Compound & Space group & Functional & Result \\
\hline
In4Ga2P3As3 & #115 & DFT (PBEsol) & lowest optical phonon at the zone centre (negative if imaginary) 40.41 cm⁻¹ \\
B4P2BiSb & #156 & PET-OMAD-S (machine-learned potential) & lowest optical phonon at the zone centre (negative if imaginary) 55.88 cm⁻¹ \\
LiLa2NbO6 & #146 & DFT (PBEsol) & lowest optical phonon at the zone centre (negative if imaginary) -49.10 cm⁻¹; mean electronic relative permittivity 5.154; long-wavelength refractive index (mean over directions) 2.270; birefringence (extraordinary less ordinary index) -0.088 \\
In5N3As2 & #5 & PET-OMat-S (machine-learned potential) & lowest optical phonon at the zone centre (negative if imaginary) 70.48 cm⁻¹ \\